r2SCAN+rVV10 gives the reaction AlMe* → Al* + Me* (further dissociation; following AlMe3 → AlMe2* + Me* and then AlMe2* → AlMe* + Me*; the grafted Al is bonded to four Mo of the surface) on Mo(110) surface, no adsorbates or surface termination groups (surface cell area 1.12 nm²) a R(Al-C) in the transition-state geometry, bond broken of 2.14 angstrom and a lower bound on ν‡ (imaginary mode, absolute value) of 72 cm⁻¹.